Simulation summary

Within PBEsol on HSE06 geometries, a vacancy of O next to interstitial H in monoclinic ZrO2 [P21/c] (charge -2, spin 1/2, on the O site with 4 Zr at a mean 2.21 Å, about C1 symmetry, nucleus: Zr with 1 H at 1.98 Å and 6 O at 2.12 to 2.31 Å, 3.28 Å from the atom with the most spin) (remark: hardly checked against measurements for such a metal; much of the isotropic part may be the PAW potential's error; the isotropic part is numerically unsure by about 3 MHz; the orbital term is left out, and may be large; the isotropic part lacks core polarization) is found to have an isotropic ⁹¹Zr hyperfine coupling a of 6.35 MHz.
Within HSE06 hybrid DFT, the O-O pair (O_i–O_i) in HfZrO4 (HZO) [Pc] (polar orthorhombic phase, Hf and Zr in alternate (001) planes, charge +1, spin 1/2, about C1 symmetry, nucleus: Zr with 7 O at 2.04 to 2.25 Å, 2.18 Å from the atom with the most spin) (remark: this charge is never the stable one; the isotropic part is numerically unsure by about 3 MHz; the isotropic part lacks core polarization) is found to have an isotropic ⁹¹Zr hyperfine coupling a of 2.27 MHz.